{"compound": "YTaGa₆(100) surface", "space_group": "I4mm", "system": "8.0 Å thin film", "method": "DFT-PBE", "mean distance to the nearest neighbour [Å]": 2.768, "distance between the film's outermost nuclei [Å]": 7.607, "shortest distance between two atoms [Å]": 2.654}